DFT-r2SCAN run on Sr3Mg4Ge4 (Immm) finished: shear modulus = 40 GPa, Young's modulus = 94 GPa
r²SCAN+rVV10 run on thallium carbodiimide (P-1, No. 2) finished: shear modulus = 11 GPa, Young's modulus = 28 GPa